Within RPBE, the (31-41) twin boundary in hcp Zr (remark: not checked against measurements; a lower structure may exist; may depend on the cell's size; the boundary is a wide layer) is found to have a work of separation of 2.63 J/m². Within LAK on r²SCAN geometries, a Zn atom (bonded to 5 O; 3.81 Å from the defect) at interstitial H (charge -1; as a hydroxyl; nearest metals Zn at 2.4 Å, Ga at 2.5 Å, Zn at 2.5 Å, Zn at 2.5 Å and Ga at 3.0 Å) in amorphous Ga-Zn oxide (Ga:Zn = 1:2) (remark: such values missed their lab check; a learned potential made the glass; metals trap two of the electrons, and in HSE06 such forms are almost never as stable as charge +1) is found to have a quadrupole coupling C_Q of ⁶⁷Zn of 13.6 MHz. theta-CuGa<sub>2</sub> [#123] was studied in r²SCAN + Boltzmann transport with electron-phonon scattering (remark: this method missed its lab check), where its phonon-limited resistivity at 295 K (along a) equals 6.41 μΩ cm, its phonon-limited resistivity at 295 K (along c) equals 9.34 μΩ cm, its phonon-limited resistivity at 295 K (from the conductivity's mean over directions) equals 7.15 μΩ cm and its electron mean free path at 295 K, as ρλ over the phonon-limited resistivity equals 14.0 nm. Within r²SCAN+rVV10//rev-vdW-DF2, the reaction SiH2Cl2* → SiHCl2* + H* on Si-terminated PtSi(011) (axes b < a < c) (remark: not checked against measurements) is found to have a reaction energy (each species adsorbed separately) of -1.60 eV. the intermediate in the aqueous cleavage of the Si-Br bond of Si(SiH3)3-Br (a cluster model of silicon after a halogen's etch) by HF (2 further explicit waters, etchant at 1 mol/L, associative path; at this point: adduct) was studied in B3LYP-D4/C-PCM, where its Si-Br distance (bond to the leaving group) equals 2.875 Å, its Si-F distance (new bond) equals 1.753 Å and its angle between the new bond and the bond to the leaving group equals 180 degrees. A Ga atom (bonded to 4 O; 2.96 Å from the defect) at an O vacancy holding one H (charge +1; as H on metal; the missing O was bonded to 2 In and 1 Ga; nearest metals Ga at 2.0 Å, In at 2.1 Å, In at 2.7 Å, Ga at 3.0 Å and Zn at 3.3 Å) in low-density amorphous structure of InGaZnO<sub>4</sub> at 5.53 grams per cubic centimetre was studied in r2SCAN (remark: such values missed their lab check; a learned potential made the glass), where its quadrupole coupling C_Q of ⁷¹Ga equals -14.0 MHz and its field-gradient asymmetry η equals 0.80. the elementary step CH2C(O)CCHCHC* + O* → CHC(O)CCHCHC* + OH* on Rh(211) was studied in optB88-vdW//rev-vdW-DF2 (remark: the same calculation in rev-vdW-DF2 missed its lab check), where its activation barrier from the separately adsorbed reactants equals 1.40 eV. Within rev-vdW-DF2, the splitting of surface-bound PF into adsorbed fluorine and phosphorus atoms on Co(0001) (remark: this method missed its lab check) is found to have an activation barrier from the adsorbed reactant of 0.77 eV. Within TASK on r²SCAN geometries, 3C-SiC:As (F-43m, [As] = 1.8×10²¹ cm⁻³, 3.7% of Si sites) (neutral dopants arranged periodically, fixed undoped r2SCAN cell, without spin-orbit interaction) (remark: not checked against measurements) is found to have a Fermi level above the conduction band edge (undoped host with as many electrons in jellium) of 0.766 eV. Within r²SCAN+rVV10, free-standing TiS<sub>3</sub> monolayer with an O adatom (remark: the same atoms are lower as another defect; not checked against measurements) is found to have a formation energy when neutral (from O2 gas) of -0.41 eV. B on Si's site next to interstitial Fe in diamond cubic Si [Fd-3m] (in its lowest form at each charge) was studied in r2SCAN, where its relaxation volume (charge 0) equals -13.7 Å³, its slope of the formation energy with tensile biaxial strain in the (001) plane (charge 0) equals 105 meV/%, its slope of the formation energy with tensile strain under uniaxial stress along [110] (charge 0, minimum over orientations) equals 41 meV/% and its slope of the formation energy with tensile strain under uniaxial stress along [110] (charge 0, maximum over orientations) equals 57 meV/%. Within transition-state theory on r²SCAN+rVV10, an isolated Mo adatom on the clean (010) surface of NiSi (space group Pnma, shortest axis b) (remark: this method missed its lab check on barriers; the thin slab distorts; the surface is metastable, as it has a lower form) is found to have a rate per path of hopping in the easiest direction (25 °C) of 6.2e-18 s⁻¹, a rate per path of hopping in the easiest direction (100 °C) of 6.9e-12 s⁻¹, a rate per path of hopping in the easiest direction (250 °C) of 5.5e-05 s⁻¹ and a rate per path of hopping in the easiest direction (400 °C) of 0.37 s⁻¹.